We ran GGA-PBEsol on Ni12AlSb3 [#123] (remark: without LO-TO splitting) and found that its highest Γ-point phonon frequency is 340 cm⁻¹.

We ran MACE-MPA-0 (machine-learned potential) on Sc2InS [R-3m] (remark: without LO-TO splitting) and found that its highest Γ-point phonon frequency is 307 cm⁻¹.